We ran optB88-vdW//rev-vdW-DF2 on the reaction Rh(EtCp)(chd)* → Rh(EtCp)* + chd* on Rh(211) precovered with 7.9 O per nm² (1.78 nm² cell, chd: 1,3-cyclohexadiene) (remark: the same calculation in rev-vdW-DF2 missed its lab check on clean surfaces' barriers; the layer rearranges into a higher form than its reference, and a lower one may exist; an adsorbate's ring lies on the surface, and has nearly left its metal) and found that its activation barrier from the adsorbed reactant is 0.02 eV.
We ran RPBE//rev-vdW-DF2 on the reaction COOH* → CO2* + H* on Si/Ti-terminated C54-TiSi2(131) (axes a < b < c) and found that its activation barrier from the adsorbed reactant is 0.45 eV.
We ran RPBE//rev-vdW-DF2 on dissociation of adsorbed HCO into CO* and H* on Al-terminated NiAl(100) and found that its activation barrier from the adsorbed reactant is 1.98 eV.
When the reaction Ru(C6H6)(chd)* → Ru(cyclo[CH2CHCHCHCHCH])(C6H6)* + H* on Al/Ru-terminated RuAl(110) (chd: 1,3-cyclohexadiene) is calculated with optB88-vdW//rev-vdW-DF2 (remark: the same calculation in rev-vdW-DF2 missed its lab check; the barrier may be too low, as DFT didn't follow the whole path), the activation barrier from the adsorbed reactant is 0.59 eV and the energy of the transition state relative to the gas-phase reactant is -0.50 eV.
When the reaction acac* → CH3C(O)CHC(CH2)O* + H* on Al/Cu-terminated θ-CuAl2(101) (acac: acetylacetonate) is calculated with r2SCAN+rVV10//rev-vdW-DF2 (remark: the same calculation in rev-vdW-DF2 missed its lab check), the activation barrier from the adsorbed reactant is 1.05 eV.
When CH₃C(CH)NC(CH₂)NC(CH₂)CH₃* dissociating to CH₃C(CH)NC(CH₂)NC(CH₂)CH₂* + H* on Al/Cu-terminated η2-CuAl(001) (b < c < a) is calculated with rev-vdW-DF2 (remark: this method missed its lab check), the activation barrier from the adsorbed reactant is 1.04 eV.
We ran rev-vdW-DF2 on the reaction HI* → H* + I* on Al-terminated γ-TiAl(110) precovered with 7.3 I per nm² (in-plane cell area 1.37 nm²) (remark: this method missed its lab check on clean surfaces' barriers; the surface itself rearranges; the layer rearranges into a lower form than its reference; the layer has a lower arrangement that the search missed; counts from the reactant's rearranged layer; the search may have missed a lower arrangement of the layer; may include a further rebuilding of the surface) and found that its activation barrier from the adsorbed reactant is 0.45 eV.
We ran RPBE//rev-vdW-DF2 on Al(C₂H₅)F₂(ads) → AlF₂(ads) + C₂H₅(ads) on Al-terminated ZrAl3-type ZrAl₃(110) and found that its activation barrier from the adsorbed reactant is 0.49 eV and its energy of the transition state relative to the gas-phase reactant is -0.81 eV.